Simulation summary

According to r2SCAN on r2SCAN+rVV10 geometries, a C atom (bonded to 3 H and N; one of 4 alike) of intact adsorbed SiMe2(NMe2)2 on amorphous HfO2 with 6.7 OH groups/nm² (θ = 0.84 nm⁻²) (remark: one small patch, and a learned potential made the glass) has a ground-state Bader charge of C of 0.25 e, a Bader charge of C with the core hole (hole charge included) of -0.79 e, a gain in QTAIM electron population of the adsorbate due to the core hole (exaggerates the charge transfer) of 0.11 and a spread of initial-state C 1s binding-energy shifts over like sites (maximum minus minimum) of 0.36 eV.

At the r2SCAN on r2SCAN+rVV10 geometries level, a C atom (bonded to 3 H and N; one of 6 alike) of gaseous tris(dimethylamido)gallium (Ga(NMe2)3) (isolated molecule) shows a ground-state Bader charge of C of 0.36 e and a Bader charge of C with the core hole (hole charge included) of -0.73 e.

At the r2SCAN on r2SCAN+rVV10 geometries level, a C atom (bonded to 2 H and 2 C) of intact adsorbed (2,4-dimethylpentadienyl)(ethylcyclopentadienyl)ruthenium on Ru(0001), with a quarter layer of O in hcp hollows (2×2) (coverage 0.99 per nm²) shows a ground-state Bader charge of C of 0.04 e.

At the r2SCAN on r2SCAN+rVV10 geometries level, a C atom (bonded to 3 H and Si; C-Si 1.88 Å; one of 2 alike) of intact adsorbed trimethyl(pyrrolidino)silane on amorphous Al2O3 with 7.2 OH groups/nm² (θ = 0.90 nm⁻²) (remark: one small patch, and a learned potential made the glass; the surface is metastable, as it has a lower form; a bond of the surface opens) shows a ground-state Bader charge of C of -0.74 e, a Bader charge of C with the core hole (hole charge included) of -1.39 e and a gain in QTAIM electron population of the adsorbate due to the core hole (exaggerates the charge transfer) of 0.08.

At the r2SCAN on r2SCAN+rVV10 geometries level, a C atom (bonded to 3 H and Al; one of 2 alike) of intact adsorbed AlMe2Cl on dried amorphous SiO2 surface with strained, exposed Si and a free OH density of 1.4 nm⁻² (θ = 0.69 nm⁻²) (remark: one small patch, and a learned potential made the glass; the surface is metastable, as it has a lower form; at best metastable, as a reacted form is lower) shows a ground-state Bader charge of C of -0.70 e, a Bader charge of C with the core hole (hole charge included) of -1.35 e, a gain in QTAIM electron population of the adsorbate due to the core hole (exaggerates the charge transfer) of 0.08 and a spread of initial-state C 1s binding-energy shifts over like sites (maximum minus minimum) of 0.30 eV.

According to r2SCAN, a tungsten interstitial defect in 4H-CSi (4H polytype, charge +2, atom: C with 3 Si at 1.85 to 1.93 Å and 1 W at 2.09 Å, 2.1 Å from the defect) has a ground-state Bader charge of C of -2.32 e and a Δq_Bader(C) relative to the pristine bulk of 0.41 e.

According to r2SCAN, (111) cleavage with C replacing Si atoms at the fracture plane in cubic Si (space group #227) (C in the uncleaved crystal, C areal density 1.95 nm⁻², i.e. 1 per 4 primitive 2D cells, uncharged cell, interlayer spacing 2.36 Å at the cut) has a C Bader charge of -2.23 e, a shortest C-Si interatomic distance of 1.982 Å and an out-of-plane expansion at the sheet of -0.22 Å.

According to r2SCAN on r2SCAN+rVV10 geometries, a C atom (in C5HF6O2, which has no bond to the surface; bonded to O and 2 C; one of 2 alike) of reacted hexafluoroacetylacetone (enol) (split into C5HF6O2 (with no bond to the surface) and H (on N)) on AlN(0001), with NH2 on three in four of the top Al atoms and NH3 on the rest (coverage 1.00 per nm²) (remark: the slab has an unscreened polarization field; other products may be lower) has a ground-state Bader charge of C of 0.94 e, a Bader charge of C with the core hole (hole charge included) of -0.18 e and a gain in QTAIM electron population of the adsorbate due to the core hole (exaggerates the charge transfer) of 0.09.

According to r2SCAN on r2SCAN+rVV10 geometries, a C atom (bonded to O and 2 C, and to Ru of the surface) of intact adsorbed acetone on bare, unpassivated (110) RuAl (θ = 1.00 nm⁻²) has a ground-state Bader charge of C of 0.40 e, a Bader charge of C with the core hole (hole charge included) of -0.51 e and a gain in QTAIM electron population of the adsorbate due to the core hole (exaggerates the charge transfer) of 0.83.

According to r2SCAN on r2SCAN+rVV10 geometries, a C atom (bonded to 3 C) of intact adsorbed Pt(MeCp)Me3 on clean NiSi(010) (Pnma setting, b the shortest axis) (θ = 0.89 nm⁻²) (remark: the thin slab distorts; the surface is metastable, as it has a lower form; partly dissociated, with a bond stretched by over 18%; at best metastable, as a reacted form is lower) has a ground-state Bader charge of C of -0.12 e, a Bader charge of C with the core hole (hole charge included) of -1.24 e and a gain in QTAIM electron population of the adsorbate due to the core hole (exaggerates the charge transfer) of 0.65.

According to r2SCAN on r2SCAN+rVV10 geometries, a C atom (in C5HF6O2; bonded to 3 F and C; one of 2 alike) of reacted hexafluoroacetylacetone (enol) (split into C5HF6O2 (on Ga) and H (on O)) on amorphous InGaZnO4 with 6.9 OH groups/nm² (θ = 0.86 nm⁻²) (remark: one small patch, and a learned potential made the glass; the surface is metastable, as it has a lower form; other products may be lower; less sure, as electrons probably drifted into a level that the hole pulls down) has a Bader charge of C with the core hole (hole charge included) of 0.89 e and a gain in QTAIM electron population of the adsorbate due to the core hole (exaggerates the charge transfer) of 0.13.

At the r2SCAN on r2SCAN+rVV10 geometries level, a C atom (in C10H8Ru; bonded to H, 2 C and Ru; C-C 1.42 to 1.43 Å, C-Ru 2.18 Å; one of 4 alike) of reacted RuCp2 (split into C10H8Ru (on Ir) and 2 × H (on Ir)) on bare Ir(111) surface (θ = 0.98 nm⁻²) (remark: other products may be lower; a charge-transfer final state, so the main line may lie higher) shows a Bader charge of C with the core hole (hole charge included) of -1.21 e and a gain in QTAIM electron population of the adsorbate due to the core hole (exaggerates the charge transfer) of 0.77.

At the r2SCAN on r2SCAN+rVV10 geometries level, a C atom (in C2H6N; bonded to 3 H and N; one of 2 alike) of the adsorbed product of the step Hf(NMe2)4 → Hf(NMe2)3* + NMe2* on bare Mo(110) surface (θ = 0.89 nm⁻²) (remark: the product may have lower forms) shows a ground-state Bader charge of C of 0.37 e, a Bader charge of C with the core hole (hole charge included) of -0.79 e, a gain in QTAIM electron population of the adsorbate due to the core hole (exaggerates the charge transfer) of 0.60 and a spread of initial-state C 1s binding-energy shifts over like sites (maximum minus minimum) of 0.28 eV.

According to r2SCAN on r2SCAN+rVV10 geometries, a C atom (in C5H5Ru; bonded to H, 2 C and Ru; one of 5 alike) of the adsorbed product of the step RuCp2 → Ru(C5H5)* + C5H5* on bare, unpassivated (100) TiN (θ = 0.86 nm⁻²) (remark: the product may have lower forms) has a ground-state Bader charge of C of -0.20 e, a Bader charge of C with the core hole (hole charge included) of -1.23 e and a gain in QTAIM electron population of the adsorbate due to the core hole (exaggerates the charge transfer) of 0.82.

According to r2SCAN on r2SCAN+rVV10 geometries, a C atom (bonded to 3 H and N; one of 2 alike) of intact adsorbed HNMe2 on bare (0001)-oriented β-Si3N4 surface (θ = 0.67 nm⁻²) (remark: the surface is metastable, as it has a lower form) has a ground-state Bader charge of C of 0.22 e, a Bader charge of C with the core hole (hole charge included) of -0.78 e and a gain in QTAIM electron population of the adsorbate due to the core hole (exaggerates the charge transfer) of 0.16.

According to r2SCAN on r2SCAN+rVV10 geometries, a C atom (bonded to 3 H and C) of gaseous (1,5-cyclooctadiene)(ethylcyclopentadienyl)iridium (Ir(EtCp)(cod)) (isolated molecule) has a ground-state Bader charge of C of 0.01 e and a Bader charge of C with the core hole (hole charge included) of -1.12 e.